baddeleyite-type hafnia, B_Hf defect, charge 0, spin 1/2, about C1 symmetry, nucleus: Hf with 7 O at 2.03 to 2.20 Å, 2.18 Å from the atom with the most spin by PBEsol on HSE06 geometries (remark: the isotropic part lacks core polarization) → isotropic ¹⁷⁷Hf hyperfine coupling a -17.9 MHz, axial ¹⁷⁷Hf hyperfine coupling b (A∥ = a + 2b) -0.62 MHz